Simulation summary

When TlBiPo₂ [P6₃/mmc, hexagonal] is calculated with r2SCAN+rVV10, the net moment is 0.0 μB/atom.
When K₃₅F₃₉ [I4/mmm, tetragonal] is calculated with r2SCAN+rVV10, the net moment is 0.0 μB/atom.
When VSi [I4₁/amd, tetragonal] is calculated with PBE, the net moment is 0.0 μB/atom.
We ran r2SCAN on Cu2TiSn [Fm-3m] and found that its net moment is 0.0 μB/atom.
When Sc₆CoBi₂ [P6̄2m, hexagonal] is calculated with r2SCAN, the net moment is 0.4 μB/atom.
When ThNF [R3̄m, rhombohedral] is calculated with HSE06, the net moment is 0.0 μB/atom.
We ran r2SCAN on BiCuOS [P4/nmm, tetragonal] and found that its net moment is 0.0 μB/atom.
When Cr₂RuO₆ [Cmmm, orthorhombic] is calculated with PBE, the net moment is 0.3 μB/atom.
When Eu2PO3N [Cmc21] is calculated with r2SCAN+rVV10, the net moment is 2.0 μB/atom.
We ran r2SCAN+D4 on wurtzite LiBr and found that its net moment is 0.0 μB/atom.
When CdSnAs₂ [P4̄m2, tetragonal] is calculated with r2SCAN, the net moment is 0.0 μB/atom.
We ran PBE on orthorhombic YbH₂ and found that its net moment is 0.0 μB/atom.